First-principles data

Crystal, Symmetry, System, Theory, Result
tetragonal CsCuZnS2, I-4m2, -, r2SCAN+rVV10, ΔHf -0.94 eV per atom
Cu(111) surface under +1% strain at 300 °C and 500 Pa, -, -, RPBE, lowest second-layer exchange energy 0.00 eV; activation energy for O + H 1.06 eV
3.3-micrometre-thick layer of 4H AlN containing 7 × 10¹⁵ dopant atoms per cubic centimetre, -, -, Quantum ESPRESSO (PBE), BV 1430 V; log10 of the tunneling current density at breakdown -6.85 A/cm²; electric field for an electron ionisation coefficient of 10⁴ cm⁻¹ 5.17 MV/cm; ionization threshold energy of holes 4.66 eV
ScSeCl, Pmmn, -, r2SCAN+rVV10, ΔHf -2.20 eV per atom
orthorhombic K3WP3, Cmce, -, DFT-HSE06, calculated VBM–CBM gap 0.00 eV
Zn ZIF with H at position 2 and F at 4 and 5, -, -, our DFT code (PBE-D4), optical refractive index 1.288; low-frequency dielectric constant 2.12; diameter of the largest included sphere (Di) 11.6 Å
KSrRu4P4, Cmmm, -, DFT-r2SCAN, calculated density 5.74 g/cc; energy relative to competing phases 2 meV atom⁻¹; atomization energy per atom 5.03 eV per atom; DOS at EF 0.31 per eV per atom
rhombohedral Ba2LaNbO6, R-3, -, DFT-r2SCAN, calculated VBM–CBM gap 3.68 eV
Ru2ZnSi2, I4/mmm, -, DFT-r2SCAN, calculated density 8.28 g/cc; energy relative to competing phases -10 meV atom⁻¹; atomization energy per atom 5.23 eV per atom; DOS at EF 0.23 per eV per atom
tetragonal La2Ni2In, P4/mbm, (201) facet, "PET-MAD, on a structure that it relaxed and DFT didn't", "ΔE_ads of N* (MLFF energy, MLFF-optimised geometry) -1.44 eV"
monoclinic Sc2Ti2O7, C2/m, -, DFT-r2SCAN, calculated density 3.43 g/cc; atomization energy per atom 6.95 eV per atom
RbNi3Sn5, P6/mmm, -, DFT-PBE, net magnetization 0.00 μ_B/atom
GaSbO4, P2/c, -, DFT-HSE06, calculated VBM–CBM gap 3.31 eV
TlCu2ICl2, P21/m, S on Cl's site, "r2SCAN+rVV10, against HSE06's band edges", energy separation between the deepest defect level and the nearest band edge 1.07 eV; EA − EV of the dopant 1.07 eV
noncovalent adduct SiF3NH2...NH2(SiH3), -, -, B3LYP-D3(BJ), lengthening of the donor's bond on complexation 0.933 pm
cubic ZnRh2Se4, Fd-3m, -, DFT-PBEsol, calculated minimum vertical gap between the valence and conduction bands 0.39 eV